cubic Rh [Fm-3m, #225], cleavage through a sheet of interstitial H in the (111) plane, H coverage 8.0 atoms nm⁻² or 1 per 2 primitive 1×1 cells, no net cell charge, cleavage through a 2.19 Å interlayer gap | DFT-r2SCAN (remark: not checked against measurements) | relaxed work of separation (both faces together) 3.49 J/m²
MgAl2O4 [Fd-3m], cleavage on the (111) plane, spinel structure, a corrugated cut whose sides interlock by 0.65 Å, with Mg outermost on one side and O on the other | r2SCAN+rVV10 on r2SCAN geometries (remark: not checked against measurements; may depend on the slab's thickness) | relaxed work of separation (both faces together, in the 1×1 cell) 5.98 J/m²
cubic titanium carbide TiC [Fm-3m, #225], cleavage on the (210) plane, stepped cut, 4.33 × 9.68 Å cell | DFT-r2SCAN (remark: not checked against measurements; may depend on the slab's thickness) | relaxed work of separation (both faces together, for the lowest structure found in r2SCAN) 5.37 J/m²
CuAu [P4/mmm], cleavage on the (110) plane, L10 structure, cut between atomic planes 1.42 Å apart, with Cu outermost on one side and Au on the other | RPBE on rescaled r2SCAN geometries (remark: not checked against measurements) | relaxed work of separation (both faces together, in the 1×1 cell) 1.863 J/m² | rigid work of separation (both faces together, unrelaxed) 2.02 J/m² | peak traction (in rigid separation, estimated at r2SCAN's peak opening) 13.3 GPa
cubic lithium fluoride LiF [Fm-3m, #225], cleavage on the (211) plane, stepped cut, 5.64 × 6.91 Å cell | r2SCAN+rVV10 on r2SCAN geometries (remark: not checked against measurements; the clean faces are a reconstruction, which may need heat to form) | relaxed work of separation (both faces together, for the lowest structure found in r2SCAN) 1.987 J/m²
cubic Cu [Fm-3m, #225], cleavage through a sheet of Sc on Cu sites in the (100) plane, Sc coverage 3.92 atoms nm⁻² or 1 per 4 primitive 1×1 cells, no net cell charge, cleavage through a 1.79 Å interlayer gap | RPBE on rescaled r2SCAN geometries (remark: not checked against measurements) | relaxed work of separation (both faces together) 2.32 J/m²
orthorhombic iridium silicide IrSi [Pnma, #62], cleavage on the (100) plane, isostructural with MnP, b axis shortest and c longest, split between layers 0.76 Å apart to give two silicon-terminated surfaces | PBEsol on rescaled r2SCAN geometries (remark: not checked against measurements) | relaxed work of separation (both faces together, in the 1×1 cell) 5.72 J/m² | rigid work of separation (both faces together, unrelaxed) 5.85 J/m² | peak traction (in rigid separation, estimated at r2SCAN's peak opening) 44.5 GPa
hexagonal BN [P63mc, #186], cleavage on the (10-10) plane, wurtzite-type, cleavage plane between layers spaced 1.47 Å apart, exposing boron and nitrogen on each face | DFT-r2SCAN (remark: not checked against measurements) | relaxed work of separation (both faces together, in the 1×1 cell) 4.21 J/m² | rigid work of separation (both faces together, unrelaxed) 8.40 J/m² | peak traction (in rigid separation) 82.5 GPa | opening at the peak traction 0.41 Å | rigid work of separation per broken bond 2.81 eV
AlN [P63mc], cleavage on the (0001) plane, wurtzite structure, with a stepped cut in a cell of 6.21 × 6.21 Å at 60° | DFT-r2SCAN (remark: not checked against measurements; may depend on the slab's thickness) | relaxed work of separation (both faces together, for the lowest structure found in r2SCAN) 6.01 J/m²
BaTiO3 [P4mm], cleavage on the (110) plane, tetragonal perovskite structure, a cut that shares one atomic plane's atoms between the two sides, with O outermost on both sides | PBEsol on rescaled r2SCAN geometries (remark: not checked against measurements; in r2SCAN the structure is unstable, or nearly so, even before it's strained; may depend on the slab's thickness) | relaxed work of separation (both faces together, in the 1×1 cell) 2.33 J/m²